Calculated properties

Calculations on C₃H₈ClNO₄ (space group P2₁/c) (P = 3 GPa) with r²SCAN+D3(BJ)-ATM yield an electron effective mass m* of 1.35 m0.
Calculations on Ag₂TeI₆ (space group R3̄) with HSE12s yield an electron effective mass m* of 1.40 m0.
Calculations on cesium copper phosphide (CsCu₂P) (space group I4₁/amd) (P = 0.5 GPa) with GLLB-SC yield an electron effective mass m* of 0.52 m0.
With vdW-DF2, we obtain for zinc tantalum oxide (ZnTa₂O₆) (space group P4₂/mnm) an electron effective mass m* of 0.90 m0.
Calculations on a two-dimensional (2D) nanosheet of Ge₂Bi₂S₅ (constrained to the Ge₂Bi₂Se₅ lattice) with HSE yield an electron effective mass m* of 0.16 m0.
Calculations on TlCaSbBr₆ (space group P312) with HSE (remark: doubtful) yield an electron effective mass m* of 1.05 m0.
With r²SCAN+D3(BJ), we obtain for Al₂Se₃S₂ (space group Cm) an electron effective mass m* of 0.31 m0.
With mBJ, we obtain for B₇N₄P₃ (space group I4̄m2) an electron effective mass m* of 0.81 m0.